{"formula": "trigonal As2 Fe1 O6", "sg": "P-31m, no. 162", "xc": "r²SCAN+U", "thermal-conductivity-weighted median phonon mean free path Λ50 at 300 K (Boltzmann transport, r2SCAN with Hubbard U) [nm]": 42.4, "four-phonon scattering fraction for heat-carrying modes at 300 K from the Boltzmann transport equation with r2SCAN+U [%]": 4.3}
{"formula": "orthorhombic Pt1 Y2", "sg": "Pnma, no. 62", "xc": "Ziman's formula (on r²SCAN's electron-phonon coupling, with PBEsol's spin-orbit correction)", "phonon-limited TCR at 300 K (r2SCAN, including any SOC correction) [% per K]": 0.347}
{"formula": "orthorhombic B4 Ta3 W1", "sg": "Amm2, no. 38", "xc": "r²SCAN", "calculated band-gap energy [eV]": 0.00}
{"formula": "tetragonal Cr1 Fe1 O6 Te1", "sg": "P42nm, no. 102", "xc": "HSE06", "calculated lowest direct bandgap [eV]": 2.82, "calculated band gap including spin-orbit coupling [eV]": 2.82}
{"formula": "monazite-type CaSO4", "sg": "P21/c, no. 14", "experimental value": "CaSO4 (anhydrite, Cmcm): shear modulus 29.1 GPa (isotropic polycrystalline average), Young's modulus 79 GPa", "xc": "r²SCAN", "modulus of rigidity (G) [GPa]": 38, "E [GPa]": 97}
{"formula": "orthorhombic B4 Ta3 Zr1", "sg": "Pmm2, no. 25", "xc": "r²SCAN", "ΔEf [eV per atom]": -0.84}
{"formula": "cubic C1 Ho6 Tl2(111)", "sg": "Fm-3m, no. 225", "xc": "r²SCAN", "WF [eV]": 3.59}
{"formula": "monoclinic Al2 Si1 Te1", "sg": "C2/m, no. 12", "xc": "r²SCAN+rVV10", "mean atomic volume [Å³ per atom]": 25.8}
{"formula": "orthorhombic C2 Gd1 Ni1", "sg": "Amm2, no. 38", "xc": "r²SCAN", "magnetization M [Bohr magnetons per atom]": 0.00}
{"formula": "rhombohedral C3 O1 S4 Y8", "sg": "R-3m, no. 166", "xc": "r²SCAN", "ΔEf [eV per atom]": -1.85}
{"formula": "monoclinic O9 Ta2 Te2", "sg": "P21/c, no. 14", "xc": "HSE06", "calculated band-gap energy [eV]": 4.76}
{"formula": "Cs4RuO5", "sg": "C2", "case": "(100) surface", "xc": "r²SCAN", "surface energy σ [J/m^2]": 0.28}